| compound | space group | functional | theoretical band gap [eV] |
|---|---|---|---|
| Cu₉Al₂₇SbAs₁₇Se₁₈ | Pmm2, orthorhombic | r²SCANh | 1.98 |